DFT results

[r2SCAN+rVV10] La4RhIrTe2 in P2/m, monoclinic: average interband ε₂ between 800 and 2500 nm = 6.2
[DFT (r2SCAN)] Y4BS3 in Cmmm: average interband ε₂ between 800 and 2500 nm = 9.8
[DFT (r2SCAN)] Y2Cu2Sb in P4/mbm, tetragonal: average interband ε₂ between 800 and 2500 nm = 31
[DFT (r2SCAN)] MgRuGa2 in P21/c: average interband ε₂ between 800 and 2500 nm = 29